According to LDA, CdCuO$_2$ (space group P3m1, No. 156) (uniaxially strained by +2.4% along [0001]) has a calculated energy band gap of 0.0 eV.
At the GGA-PBE level, cubic K$_2$PtBr$_6$ (space group Fm$\bar{3}$m, No. 225) (+3.6% [110]/[001] shear strain) shows an elastic strain energy of 0.859 meV/atom and a τ$_{shear}$ of 0.233 GPa.
At the vdW-DF-cx level, MgBeSe$_2$ (space group R$\bar{3}$m, No. 166) (remark: doubtful: the cell isn't fully relaxed) shows a formation energy of -0.8 eV per atom.
At the GGA-PBE level, Al2NP (space group R3m) (-0.75% biaxial strain in the (0001) plane) shows a lowest zone-center optical phonon frequency (negative if imaginary) of 151.3 cm⁻¹.
According to GGA-PBEsol, PdNiSi$_2$ (space group Pmc2$_1$, No. 26) (uniaxially strained by +2% along [001]) (remark: doubtful) has an elastic strain energy of 3.358 meV/atom.
According to MACE-MPA-0 (machine-learned potential), WMoN$_2$ (space group Pmm2, No. 25) (+1.5% [001]/[100] shear strain) has an elastic strain energy of 1.240 meV/atom and a τ$_{shear}$ of 2.674 GPa.
According to GGA-PBEsol, HfTi$_3$O$_8$ (space group Cmmm, No. 65) (under biaxial strain of +1.5% in the (010) plane) has an a-axis lattice constant of 6.649 Å, a lattice parameter b of 6.559 Å, a lattice constant c of 6.117 Å, a mass density of 5.603 g/cc, an average nearest-neighbour interatomic distance of 1.975 Å and a min. O–1NN distance of 1.963 Å.
At the r²SCAN level, MoGeSi (space group I4mm, No. 107) (uniaxially strained by -1.5% along [001]) (remark: doubtful) shows a density of states within about 0.2 eV of the Fermi energy of 0.077 states/eV per atom.
At the r2SCAN+rVV10 level, NaO (space group P4/mmm, No. 123) shows a density of states within about 0.4 eV of the Fermi energy of 0.448 states/eV per atom.
According to GGA-PBE, Pb$_7$S$_4$Se$_3$ (space group R$\bar{3}$m, No. 166) has an a-axis lattice constant of 4.311 Å, a lattice constant c of 73.93 Å, a mass density of 7.602 g/cc, an average nearest-neighbour interatomic distance of 3.037 Å, a min. S–1NN distance of 3.014 Å and a maximum first-shell S–neighbour separation r$_{max}$ of 3.018 Å.
According to PET-OMat-S+D3(BJ) (machine-learned potential), Ga$_5$Al$_3$S$_8$ (space group P3m1, No. 156) has a cell volume per atom of 21 Å^3/atom.
According to r²SCAN, TiSi (space group Cmmm) (+1.5% biaxial strain in the (010) plane) has a density of states within about 0.2 eV of the Fermi energy of 0.485 states/eV per atom.
At the MS2 level, Mo$_2$SSe$_3$ (space group P$\bar{6}$m2, No. 187) (under biaxial strain of +1.5% in the (0001) plane) (remark: doubtful) shows an electron effective mass m* of 0.69 m_e.
At the rSCAN level, CaBi3 (space group Pm-3m) shows a calculated energy band gap of 0.0 eV. In experiments on it, the band gap is 0 eV (a metal, no gap).
According to r²SCAN, RbNiGaF$_6$ (space group Imma, No. 74) has a total magnetic moment per atom of 0.0 μ_B/atom.
According to WC, Sr$_3$NBi (space group Pm$\bar{3}$m, No. 221) has a cell volume per atom of 28 Å^3/atom.